Q: What does r²SCAN give for hexagonal barium chromium nitride (Ba3CrN3) in P6_3/m?
A: The volume is 23.4 Å³/atom.

Task: estimate the HSE result for orthorhombic cesium manganese chromium selenide (Cs2Mn2CrSe4) in Ibam.
Answer: volume 31.0 Å³/atom

Task: estimate the GGA-PBE result for tetragonal lithium manganese germanide (Li2MnGe) in P4/nmm.
Answer: volume 14.1 Å³/atom

Q: What does r²SCAN give for orthorhombic barium chromium oxide (Ba2CrO3) in Immm?
A: The volume is 17.3 Å³/atom.